First-principles data

At the AM05 level, InGa4P2As3 (space group R3m) (remark: doubtful: it includes the strain energy of another functional's geometry) shows an enthalpy of formation of -0.3 eV/atom.
According to rigid-ion Morse (force field), Mg$_{2}$SnGeO$_{6}$ (space group C2/m, monoclinic) has a lowest ω$_{opt}$(Γ) (< 0 if imaginary) of 86.35 cm-1.